* gaseous BCl2(dmae), name: dichloro(2-dimethylaminoethoxy)borane: ωB97M-V//ωB97X-D3(BJ) (remark: not checked against measurements) vertical ionization potential 9.82 eV, adiabatic ionization energy (AIE) 9.23 eV
* CuAu-ordered GaAlAs2 (P-4m2), W on Al's site, an ordered alloy: HSE06 hybrid DFT most positive thermodynamically stable charge state 1 e, lowest stable charge state -1 e
* C replacing N at the 180° (10-10) DW in wurtzite-phase AlN, IDB* (zigzag), biaxial (0001) strain of -2%, defect charge state -1, areal density on the wall 1/(92 Å²), wall motion with no bowing or kinks allowed: r2SCAN+rVV10 (remark: not checked against measurements; uncorrected for its images' field, which can attract the wall) Eb (wall step through the defect, easier direction) 3.579 eV, energy barrier for the domain wall to step through the defect in the harder direction 3.748 eV, overall energy barrier for the domain wall to pass the defect, easier direction 3.886 eV, Ea for domain-wall motion past the defect (overall, hard direction) 3.909 eV
* amorphous indium gallium zinc oxide with an atomic ratio of In:Ga:Zn = 5:1:6, 13 O atoms (those within 4 Å of the defect) at an O vacancy (charge 0; the missing O was bonded to 1 In, 1 Ga and 2 Zn; nearest metals Ga at 1.7 Å, In at 1.8 Å, Zn at 1.9 Å, Zn at 2.8 Å and Zn at 2.9 Å): r2SCAN meta-GGA (remark: not checked against measurements; a learned potential made the glass) mean initial-state ΔEB(O 1s) relative to the same atoms with no defect 0.03 eV
* cleavage of surface-bound HCl into adsorbed Cl and H atoms on the Al-terminated (110) facet of γ-TiAl: RPBE//rev-vdW-DF2 (remark: not checked against measurements) energy of reaction with all species adsorbed separately -1.41 eV
* monoclinic P21/c ZrO2 with 6.25% cation-site Y doping and 1.56% of O sites vacant for charge compensation, epitaxial constraint: polar phase (111), biaxial strain +2%, orientation of lowest energy for this phase, 1 SQS, Zr30Y2O63: DFT (PBEsol) (remark: not checked against measurements) mean static dielectric constant at fixed strain 21.6, clamped out-of-plane static dielectric constant, long axis tilted ~55° and 2-fold axis ~55° from the film normal, the normal lying within the obtuse angle 22.1, average ion-clamped dielectric constant ε∞ 5.36, ε_min^S (static, smallest principal value) 18.4, ε2^S (static, ε1^S ≤ ε2^S ≤ ε3^S, principal values) 22.9, maximum principal value of the clamped static dielectric tensor (constant strain) 23.5
* α-cristobalite SiO2(101) with 4.9 single silanols per nm², reaction Hf-O-H* + SiMe3(NMe2) → Hf-O-SiMe3* + HNMe2 (next cycle's ligand exchange; following O-H* + HfCl4 → O-HfCl3* + HCl and then O-HfCl3* + H2O → O-HfCl2(OH)* + HCl and then O-HfCl2(OH)* + H2O → O-HfCl(OH)2* + HCl and then O-HfCl(OH)2* + H2O → O-Hf(OH)3* + HCl; the grafted Hf is bonded to one O and one OH of the surface), 1.63 nm² cell: ωB97M-V//r2SCAN+rVV10 (remark: not checked against measurements) adsorption energy prior to reaction, negative for binding -1.05 eV, overall reaction energy, from separated reactants to separated products -1.07 eV, energy of reaction from isolated reactants to adsorbed products, before any product desorbs -1.37 eV, desorption energy of the gas-phase product 0.30 eV
* wurtzite-type GaN with zinc substituted on 33.3% and tantalum on 16.7% of the cation sites, 0 GPa, Ga24Zn16Ta8N48 quasirandom supercell, single configuration: r2SCAN meta-GGA (remark: not checked against measurements) electromechanical coupling coefficient k_t² 4.7 %
* gas-phase ligand exchange between BBr3 and SiH3N(CH3)2 to form BBr2N(CH3)2 and SiH3Br: r2SCAN-D4//ωB97X-D3(BJ) (remark: not checked against measurements) enthalpy change from reactants to products at 298 K -115.9 kJ/mol
* dimerized Si(100)-(2×1) surface saturated with one H atom per dimer atom, reaction Si-H* + MoO2Br2 → Si-(MoO2Br2·H)*, 1.18 nm² periodic slab model: optB88-vdW//r2SCAN+rVV10 (remark: r2SCAN+rVV10 missed its lab check on barriers) activation barrier from the adsorbed state 0.76 eV, ETS − E(separated reactants) 0.20 eV
* interstitial F in amorphous In-Ga-Zn-O with an In:Ga:Zn atomic ratio of 3:2:1, fluoride site at q = -1, F–In bond lengths 2.17 and 2.17 Å, Fermi level at the CBM, referenced to ½F2: DD-PBE0 (remark: a learned potential made the glass; not checked against measurements; one site in one model) formation energy of the defect in the -1 charge state -3.83 eV
* Ti-doped SnO2 (P42/mnm, 3.12% of Sn sites substituted, 8.6×10²⁰ cm⁻³), neutral dopants on a regular lattice, r2SCAN cell of the dopant-free crystal, SOC off: LAK on r2SCAN geometries (remark: not checked against measurements) calculated host Eg without dopants 2.192 eV, calculated eigenvalue gap between occupied and empty bands of the doped system on the k-mesh used 2.264 eV
* one Mo atom on free-standing monolayer 1H-MoS2 with two S vacancies, one in each face and as close as they can be, at 6% biaxial tension, where it lands, in a periodic sheet of 79 atoms: HSE06+rVV10 on r2SCAN+rVV10 geometries (remark: the spin state depends on the k-mesh) E_HOMO − E_vac (atom side) -5.91 eV, lowest unoccupied molecular orbital (LUMO) energy with respect to the vacuum on the atom's side of the sheet -5.26 eV
* Si3N4 (P6_3/m), isostructural with β-Si3N4, under isotropic in-plane tensile strain parallel to (11-20), unconstrained in the perpendicular direction: r2SCAN meta-GGA strain energy at 0.8% biaxial strain 2.1 meV atom⁻¹, strain energy at 2% biaxial strain 12.8 meV atom⁻¹, strain energy at 4% biaxial strain 49.5 meV atom⁻¹, strain energy at 6% biaxial strain 107.8 meV atom⁻¹, strain energy at 8% biaxial strain 184.9 meV atom⁻¹, strain energy at 10% biaxial strain 278.3 meV atom⁻¹
* w-AlN, interstitial O atom, defect charge +1, spin moment 1 μB, n_def = 1×10²⁰ cm⁻³, scattering by free carriers excluded, direction-averaged: r2SCAN + T-matrix and Boltzmann transport (remark: this method missed its lab check on dopants that give free carriers; the defect's scattering is probably a little low; leaves out scattering by the defect's spin or reorientation) kL (T = 200 K) 298 W/mK, kL (T = 400 K) 138 W/mK, kL (T = 600 K) 93.2 W/mK
* Σ13(510)[001] STGB in bcc W: RPBE (remark: the same calculation in r2SCAN missed its lab check) grain-boundary energy, γGB 2.199 J m-2
* gaseous NbBr2, name: niobium dibromide: ωB97X-D3(BJ) distance from central Nb to ligand Br 2.439 angstrom, bond angle ∠(Br–Nb–Br) 166 °
* ZnI2* dissociation to ZnI* + I* at the (110) surface of molybdenum: harmonic transition-state theory on RPBE//rev-vdW-DF2 (remark: a bond is so stretched that an adsorbate may be little more than its pieces; the barrier may be far too high, as the path may not begin at the reactant's lowest pose; the path may not begin at the reactant's pose; no saddle, as the path falls straight to the products) log₁₀ of the forward rate constant kf (s⁻¹) at 200 °C 8.6, log₁₀ of the forward rate constant kf (s⁻¹) at 300 °C 9.2, log₁₀ of the forward rate constant kf (s⁻¹) at 400 °C 9.6, log10 of the reverse rate constant in s⁻¹ at 300 °C, per site at unit coverages 5.3
* dissociative electron capture by Si(NCO)3 in the gas phase giving Si(NCO)2 + NCO⁻: r2SCAN-D4//ωB97X-D3(BJ) (remark: not checked against measurements) thermochemical threshold Eth(0 K) 0.11 eV
* bare NiSi (010) substrate (Pnma axes, b < a, c), F atom (in F3S; bonded to S; one of 3 alike) of reacted SF6 (split into F3S (on Ni) and 3 × F (on Si)), 0.89 nm⁻² coverage: RPBE ΔSCF on r2SCAN+rVV10 geometries (remark: its lab check passed, but had no case like this; the thin slab distorts; the surface is metastable, as it has a lower form; other products may be lower) F 1s XPS peak position on a Fermi-referenced binding-energy scale calibrated with one measured line 686.35 eV
* NH adsorbed on Hf/N-terminated HfN(100), periodic surface cell of 1.03 square nanometres: rev-vdW-DF2 (remark: not checked against measurements; the program warned about an electronic state) ΔEf per adsorbate at 1.0 nm^-2 vs. NH3(g) and H2(g), mean -0.12 eV
* hydroxylated monoclinic ZrO2(-111) facet bearing 4.5 bridging OH groups per square nanometer, reaction [C4H9S]* + Ru(tmm)(CO)3 → [C4H9S]Ru(tmm)(CO)2* + CO (Ru(tmm)(CO)3 = tricarbonyl(trimethylenemethane)ruthenium) at a full inhibitor layer of butanethiol (bound by BuSH + OH* → C4H9S* + H2O; 3.0 per nm²), 1.33 nm² periodic slab model: rev-vdW-DF2//r2SCAN+rVV10 (remark: not checked against measurements; an unconfirmed saddle) ETS − E(separated reactants) 1.10 eV, activation barrier from the adsorbed state 1.73 eV
* Ge(100)-(2×1), with one H on each dimer atom, etch step (*Ge)2(*GeH)GeH + HBr(g) → (*Ge)2GeHBr + *GeH2 (HBr breaking the Ge-Ge dimer bond), 1.28 nm² cell: HSE06-D3(BJ)//r2SCAN+rVV10 with a ωB97M-V cluster correction (remark: r2SCAN+rVV10 missed its lab check on barriers; a lower path may exist) activation energy from the adsorbed state 1.40 eV, relative TS energy (separated reactants = 0) 1.23 eV, Ea,rev 2.01 eV, effective barrier (largest energy rise from an earlier to a later state along the pathway) 1.40 eV
* substitutional N on the O site in amorphous In-Zn-O (In:Zn = 1:1), O site, d(O–Zn) = 1.97, 1.98, 2.02 Å and d(O–In) = 2.21 Å in the defect-free cell: DD-PBE0 (remark: a learned potential made the glass; not checked against measurements, and a related check on crystals missed; one site in one model) incorporation energy of ½N2 into the O vacancy (initial charge 0, final charge -1, Fermi energy at the CBM, negative if exothermic) 0.10 eV, incorporation energy of ½N2 into the O vacancy (initial charge +2, final charge -1, Fermi energy at the CBM, negative if exothermic) 0.44 eV
* aqueous cleavage of the In-O bond of In(OH)2(H2O)-OZn(OH)(H2O)2 (a cluster model of an oxide of In, Ga, Zn or Sn, such as IGZO or ITO) by water, hydrolyzed in pure water, 3 more waters included explicitly: r2SCAN-D4/SMD//B3LYP-D4 (remark: this method missed its lab check; the metal has fewer neighbors than in many solids, so may react far more easily than its film; the metal may hold too few waters; ωB97M-V's barriers on metals are below measured ones; forms with a further bridge, which can be much lower, were left out) overall free-energy barrier ΔG‡ (25 °C, largest climb from the reactants or any earlier minimum) 42.4 kJ/mol, log10 of the Eyring rate constant per bond (s⁻¹) in pure water at 25 °C 5.4
* atomic H adsorbed on a free sheet of graphene, adsorbate density 0.77 nm^-2: RPBE-D3//r2SCAN+rVV10 (remark: not checked against measurements) adsorption energy E_ads (negative = exothermic) -0.81 eV, binding energy relative to ½ H2 (negative = more stable than ½ H2) 1.48 eV
* reaction of MoO2Cl2 with SiH4 to form MoO2(SiH3)Cl and HCl in the gas phase: ωB97X-D3(BJ) activation entropy at 298 K and 1 bar relative to the separated reactants on the singlet surface -131.0 J/(mol K), ΔZPVE from the separated reactants to the singlet TS -3.0 kJ/mol
* gas-phase dissociative electron attachment e⁻ + SiH2(OiPr) → SiH2⁻ + OiPr: ωB97M-V//ωB97X-D3(BJ) (remark: not checked against measurements) thermochemical threshold Eth(0 K) 2.66 eV
* gas-phase ion-pair formation e⁻ + Hf(SiMe3)(OMe)3 → Hf(SiMe3)(OMe)2⁺ + OCH3⁻ + e⁻: ωB97M-V//ωB97X-D3(BJ) (remark: not checked against measurements) thermochemical threshold Eth(0 K) 9.64 eV
* self-diffusion in the rhodium crystal lattice: RPBE (remark: the same calculation in r2SCAN missed its lab check) energy required to form a Rh vacancy 1.69 eV, Rh self-interstitial atom formation energy 6.00 eV
* the gas-phase dissociative electron attachment e⁻ + CH2ClCH2Cl → CH2ClCHCl⁻ (as loosely held pieces) + H, parent molecule: 1,2-dichloroethane: CCSD(T)//ωB97X-D3(BJ) (remark: not checked against measurements) thermochemical threshold Eth(0 K) 0.98 eV
* gas-phase reaction SiF2(CH3)2 → SiF2CH2 + CH4: rev-vdW-DF2//PBE0-D3(BJ) (remark: not checked against measurements) molar enthalpy of reaction at 298 K 265.7 kJ/mol